First-principles data

Q: What does Boltzmann equation in PBEsol give for 2H-YCuO2 [P63/mmc]?
A: The mean lattice thermal conductivity in PBEsol at 300 K is 17.55 W/(m K).

Task: estimate the Boltzmann equation in PBEsol result for ScGaO3 [R3c] (temperature: 300).
Answer: mean lattice thermal conductivity in PBEsol at 300 K 9.27 W/(m K)

Q: What does Boltzmann equation in PBEsol give for chalcopyrite MgSiAs₂?
A: The mean lattice thermal conductivity in PBEsol at 300 K is 11.4 W/(m K).